Simulation summary

Compound  Case  Theory  Result
SiO2(101) (α-cristobalite, 4.9 F/nm²)  etch step (*O)SiF3 + HF(g) + H2O(g) → *OH + H2O(g) + SiF4(g) (HF breaking the last Si-O back bond, with H2O as the proton's relay; once the site has reacted with 2 HF), 1.63 nm² surface cell  r2SCAN+rVV10  Δμ⊥ per cell (outward positive, post-step minus pre-step surface, any gas product gone) 0.20 e Å
hydrogen-terminated silicon (110) with one Si-H bond per top-layer atom  etch step (*Si)(*SiH)2Si(OH) + H2O(g) + H2O(g) → (*Si)(*SiH)Si(OH)2 + *SiH2 + H2O(g) (H2O breaking the Si-Si chain bond, with a second H2O as the proton's relay), 1.25 nm² surface cell  r2SCAN+rVV10  difference in outward supercell dipole between the transition state and the starting surface (TS minus surface) 0.36 e Å; Δμ⊥ per cell (outward positive, post-step minus pre-step surface, any gas product gone) 0.12 e Å